First-principles data

| Compound | Symmetry | Functional | Result |
|---|---|---|---|
| MgCdTe2 | R3m | optB88-vdW | electron effective mass 0.14 electron masses |
| bismuth oxyselenide | I4/mmm | HSE06@PBE | calculated band gap 1.2 eV |